Compound	Space group	System	Method	Remark	Result
Co2ZrGe2(100) slab	#139	3.8 Å thick film	HSE06 hybrid DFT	-	DOS near E_F (about ±0.2 eV) 0.331 states/eV per atom
TiVN(11-20) slab	#156	8.7 Å thick film	DFT (PBEsol)	-	DOS near E_F (about ±0.2 eV) 0.677 states/eV per atom; spin polarization near the Fermi level 12.60 %; largest atomic spin magnetic moment 0.512 Bohr magnetons
Sc2RuZn2	I4/mmm	(101) surface, 6.3 Å film	DFT (PBEsol)	-	DOS near E_F (about ±0.2 eV) 0.789 states/eV per atom
BaIn3Bi2(001) slab	#12	7.9 Å thick film	rev-vdW-DF2	doubtful	DOS near E_F (about ±0.2 eV) 0.383 states/eV per atom
ScAlGe(100) slab	#63	9.8 Å thick film	sX-LDA	-	DOS near E_F (about ±0.2 eV) 0.414 states/eV per atom
Bi2SbTe(11-20) slab	#166	11.5 Å thick film	rev-vdW-DF2	doubtful	DOS near E_F (about ±0.2 eV) 0.252 states/eV per atom
η-AuSn4(010) slab	#68	5.9 Å thick film	HSEsol	doubtful	DOS near E_F (about ±0.2 eV) 0.424 states/eV per atom
AuAgIn4(101) slab	#123	11.3 Å thick film	DFT (PBEsol)	-	DOS near E_F (about ±0.2 eV) 0.475 states/eV per atom
CrMn2C	Cmcm	(110) surface, 10.1 Å film	r2SCAN meta-GGA	doubtful	DOS near E_F (about ±0.2 eV) 0.657 states/eV per atom; spin polarization near the Fermi level 12.10 %; largest atomic spin magnetic moment 3.819 Bohr magnetons
Sc2TeS(11-20) slab	#160	3.8 Å thick film	DFT (PBEsol)	-	DOS near E_F (about ±0.2 eV) 1.014 states/eV per atom
Fe4Rh5Cu(101) slab	#123	5.8 Å thick film	HSE06 hybrid DFT	-	DOS near E_F (about ±0.2 eV) 0.212 states/eV per atom; spin polarization near the Fermi level 3.09 %; largest atomic spin magnetic moment 3.689 Bohr magnetons
CaY2Zn2	#127	-	r2SCAN meta-GGA	-	DOS near E_F (about ±0.2 eV) 1.048 states/eV per atom
LaPd2GaGe(100) slab	#129	4.3 Å thick film	r2SCAN+rVV10	-	DOS near E_F (about ±0.2 eV) 0.633 states/eV per atom
AuSb(11-20) slab	#166	4.1 Å thick film	DFT (PBEsol)	-	DOS near E_F (about ±0.2 eV) 0.304 states/eV per atom
SrMg2InSn	#107	-	HSE06 hybrid DFT	-	DOS near E_F (about ±0.2 eV) 0.211 states/eV per atom
WSi2C3	-	film with its surfaces parallel to the (010) planes, approximately 14 Å thick, indexed in the unit cell of the ordered structure	r2SCAN meta-GGA	-	DOS near E_F (about ±0.2 eV) 0.262 states/eV per atom
La5CoAu2(010) slab	#55	6.2 Å thick film	HSE06 hybrid DFT	-	DOS near E_F (about ±0.2 eV) 0.775 states/eV per atom
YTaAl(100) slab	#129	6.1 Å thick film	HSE12	-	DOS near E_F (about ±0.2 eV) 0.861 states/eV per atom
MoNi8	#139	-	r2SCAN meta-GGA	-	DOS near E_F (about ±0.2 eV) 1.200 states/eV per atom
Ti2IrRh	Cmcm	(001) surface, 8.5 Å film	DFT (PBEsol)	-	DOS near E_F (about ±0.2 eV) 0.873 states/eV per atom
InNiGe(110) slab	#216	8.4 Å thick film	r2SCAN meta-GGA	-	DOS near E_F (about ±0.2 eV) 0.603 states/eV per atom
PrAgSb2(100) slab	#129	4.3 Å thick film	MS-PBEl	-	DOS near E_F (about ±0.2 eV) 1.148 states/eV per atom; spin polarization near the Fermi level 63.07 %; largest atomic spin magnetic moment 2.210 Bohr magnetons
CaPt2	P63/mmc	(10-10) surface, 9.3 Å film	r2SCAN meta-GGA	-	DOS near E_F (about ±0.2 eV) 0.709 states/eV per atom
TaNbMoP3(010) slab	#38	9.8 Å thick film	r2SCAN meta-GGA	doubtful: the cells may differ in a second way, such as a distortion that only some of them made, so their differences needn't come from the stated change	DOS near E_F (about ±0.2 eV) 0.539 states/eV per atom